At the GGA-PBEsol level, beta-Sn3N4 in #176 (remark: without LO-TO splitting) shows a highest-frequency Γ mode without LO–TO splitting of 758 cm⁻¹. At the GGA-PBEsol level, ordered Zn0.5Cd0.5Ga0.5Al1.5O4 in #160 ((0001)-plane biaxial strain: -1.5%) shows a hole effective mass (harmonic mean over directions) of 0.930 m_0, a strain energy per atom of 5.141 meV atom⁻¹ and a mean in-plane stress σ_∥ (positive = tensile) of -5.452 GPa. According to PBE+D3(BJ), ordered W0.5Mo0.5S2 in #187 ((0001)-plane biaxial strain: +0.5%) (remark: without LO-TO splitting) has a highest-frequency Γ mode without LO–TO splitting of 464 cm⁻¹. According to RPBE, a 2D form of ordered SnSSe0.5Te0.5 (remark: doubtful: it includes the strain energy of another functional's geometry) has a heat of formation of -0.2 eV per atom. At the DFT-LDA level, PdNiSi2 (palladium nickel silicide) in #31 ((100)-plane biaxial strain: +1%) shows a calculated band gap E_g of 0.0 eV. At the vdW-DF-C09 level, CaCuAlSb2 (calcium copper aluminum antimonide) in #156 ((0001)-plane biaxial strain: +1.5%) shows a V/N of 26 Å³/atom. At the GGA-PBEsol level, the Nb-Co compound NbCo in #221 shows a V/N of 14 Å³/atom. At the GGA-PBEsol level, CaLuScTe2Se2 in P2/m shows a wavenumber of the lowest-lying optical phonon at the Brillouin zone centre (negative if imaginary) of 63.25 cm⁻¹. At the GGA-PBEsol level, ordered LiTa0.5Nb0.5O3 in #148 ((0001)-plane biaxial strain: -1%) shows a V/N of 10 Å³/atom. At the PET-OMat-S (machine-learned potential) level, the Ru-Cu compound RuCu2 in #225 shows a V/N of 16 Å³/atom. According to GGA-PBE, Li2TaPO6 in R-3 has a bulk modulus of 183 GPa. According to DFT-LDA, CuCd4P3 (copper cadmium phosphide) in #187 (at 1 GPa) has a D(E) averaged from about 0.2 eV below to about 0.2 eV above E_F of 0.310 states/eV per atom. According to r²SCAN+D3(BJ), 1T-TiSe2 ((0001) biaxial strain, ε_∥ = +2%, ε_⊥ = 0) has an average nearest-neighbour interatomic distance of 2.564 Å, a shortest bond length from Ti to its first coordination sphere of 2.564 Å and a distance from Ti to its farthest first-shell neighbor of 2.564 Å. According to r²SCAN, NaAsSe2 in #166 has a heat of formation of -0.6 eV per atom. At the PET-MAD-S 1.6+D3(BJ) (machine-learned potential) level, ordered W0.5Mo0.5O2 in #187 (uniaxially strained by -1% along [1-100]) (remark: without LO-TO splitting) shows a highest-frequency Γ mode without LO–TO splitting of 788 cm⁻¹. According to r²SCAN, cubic perovskite AlLaO3 ([110] axis strained by +3%, remaining dimensions unchanged) has a hole effective mass (harmonic mean over directions) of 0.952 m_0, a strain energy per atom of 11.96 meV atom⁻¹ and a uniaxial stress (tension positive) of 11.37 GPa. At the CHGNet 0.3.0 (machine-learned potential) level, a 2D form of InSe (indium selenide) (in-plane ε_xx = ε_yy = -0.5%) (remark: without LO-TO splitting) shows a highest-frequency Γ mode without LO–TO splitting of 163 cm⁻¹. According to GGA-PBE, ZrHfMoSi6 (zirconium hafnium molybdenum silicide) in #3 has a D(E) averaged from about 0.2 eV below to about 0.2 eV above E_F of 0.248 states/eV per atom. According to WC, Hg2Zn5S6Se in R3m (-2.25% biaxial strain in the (0001) plane, other dimensions held) has a strain energy per atom of 10.76 meV atom⁻¹ and a mean in-plane stress σ_∥ (positive = tensile) of -3.792 GPa. According to HSE06@PBE, GeSiO4 in I-4 (+2% uniaxial strain along [001], other dimensions held) has a calculated minimum direct energy gap of 6.685 eV. At the r²SCAN level, Cs2IBr in Fm-3m shows a polycrystalline Poisson's ratio ν (Hill average) of 0.288, a polycrystalline P-wave velocity of 2.262 km s⁻¹, a speed of sound (shear waves, polycrystal) of 1.234 km s⁻¹ and a Θ_D (elastic) of 115.1 K. At the GGA-PBE level, Pb2SnTiO6 in Pmm2 (+6.75% shear strain between [100] and [001]) shows a strain energy per atom of 5.470 meV atom⁻¹ and a shear component of the stress tensor of 1.900 GPa. According to PET-OMat-S (machine-learned potential), the Fe-Pd compound FePd in #166 ((10-10)-plane biaxial strain: -2%) has a strain energy per atom of 9.456 meV atom⁻¹ and a mean in-plane stress σ_∥ (positive = tensile) of -5.623 GPa. At the PBE0 level, anti-CdCl2-type Cs2O in #166 (at 1.5 GPa) shows a calculated band gap E_g of 3.2 eV. As measured, Cs2O (R-3m) at ambient pressure has a band gap of 2.0 eV (approximate). At the AM05 level, ZrN (zirconium nitride) in #194 (remark: doubtful) shows a mean carrier speed at the Fermi energy of 4.762 10⁵ m/s. At the GGA-PBEsol level, MgZn2Se3 (magnesium zinc selenide) in #156 shows a crystal density of 4.591 g/cm3, an average nearest-neighbour interatomic distance of 2.460 Å, an a of 4.050 Å, a lattice constant c of 9.981 Å and an avg. NN distance at the Se site (4 neighbors) of 2.486 Å. At the GGA-PBE level, the Nb-Ga-Pb compound Nb6GaPb in #200 shows a heat of formation of 0.0 eV per atom. At the GW (G0W0 from LDA) level, GaN (gallium nitride) in #194 shows a calculated band gap E_g of 2.5 eV. Experiment gives GaN (hexagonal) a band gap of 3.51 eV (direct, extrapolated to 0 K). According to PBE+D3(BJ), FeNbAs2Cl2 in #187 (spin polarisation off) has an a of 3.081 Å, a lattice constant c of 13.09 Å, a crystal density of 5.700 g/cm3 and an average nearest-neighbour interatomic distance of 2.464 Å. According to PBE+U, Mn7Rh2AgO12 (manganese rhodium silver oxide) in #5 has a V/N of 12 Å³/atom. At the GGA-PBEsol level, RuCoSi2 (ruthenium cobalt silicide) in #4 shows an avg. NN distance at the Co site (13 neighbors) of 2.599 Å. According to GGA-PBEsol, BaBiO2Br in I4mm (+2% uniaxial strain along [110]) has an average transverse strain of -0.461 %.